compound; system; functional; remark; log₁₀ of the forward rate constant kf (s⁻¹) at 200 °C; log₁₀ of the forward rate constant kf (s⁻¹) at 300 °C; log₁₀ of the forward rate constant kf (s⁻¹) at 400 °C
elementary step CH3CH(CH3)OH* ⟶ CH3CH(CH3)O* + H* on a Ru(0001) surface precovered with hexafluoroacetylacetonate at 1.3 nm⁻²; 1.59 nm² cell, hfac: hexafluoroacetylacetonate; harmonic transition-state theory on r2SCAN+rVV10//rev-vdW-DF2; "the same calculation in rev-vdW-DF2 missed its lab check on clean surfaces' barriers; the barrier may be too high, as the path starts above the reactants' lowest state; may be too fast, as any rise to the separated fragments isn't counted"; 4.3; 5.8; 7.0